DFT results

1. Al2PSb(11-20) surface (R3m), 10.3 Å film: r2SCAN+rVV10 electron affinity 4.59 eV